First-principles data

At the HSE06 level, Sr6AsP2At3 [C2/m] (-2% uniaxial strain along [100]) shows a theoretical direct band gap of 2.182 eV.

According to vdW-DF2, Br4C phase II (at 4 gigapascals) has a theoretical direct band gap of 2.410 eV.

According to AM05, SrMg2P2O8 [P-3] has a theoretical direct band gap of 4.972 eV.

At the HSE06 level, KS2Se2SiY [P21] shows a theoretical direct band gap of 3.486 eV.

According to LC-ωPBE, orthorhombic S2Si has a theoretical direct band gap of 9.826 eV.

At the HSE06+D3 level, C10H6In2F4N4 [C2/m] shows a theoretical direct band gap of 4.467 eV.

At the r²SCAN+D3(BJ) level, CI4 [I-42m] (uniaxial [110] strain of +1.6%) shows a theoretical direct band gap of 1.047 eV.

According to HSE06@PBE, AgCs3Ge4 [Pmmn] has a theoretical direct band gap of 1.751 eV.

At the N12-SX level, Pb2Po2S3Sb2 [P-3m1] shows a theoretical direct band gap of 0.495 eV.

According to HSE06, C2Ge3PbSi14 [Pm] (+1% equibiaxial strain in (100)) has a theoretical direct band gap of 0.178 eV.

According to HSE06, Al2Ga5P4Sb3 [R3m] has a theoretical direct band gap of 0.260 eV.

According to HSE06, ordered SnSe0.5Te0.5 [Cm] (in the Pb2SeTe lattice) has a theoretical direct band gap of 1.216 eV, a directional harmonic mean hole mass ⟨1/mh*⟩⁻¹ of 0.245 mₑ and a 50th-percentile optical transition energy of 2.859 eV.

According to HSE06, AlIn2N3 [P-3m1] has a theoretical direct band gap of 2.357 eV.

At the LDA level, akimotoite (MgSiO3) [R-3] shows a theoretical direct band gap of 6.351 eV. When MgSiO3 (enstatite, Pbca) is measured, the band gap is 8.8 eV (300 K, normal-incidence specular reflectance).

At the r²SCAN0 level, Al2GaSb3 [P3m1] shows a theoretical direct band gap of 1.923 eV.

According to PBEsol, N5O2Ta2Y3 [I4/mmm] has a theoretical direct band gap of 0.346 eV.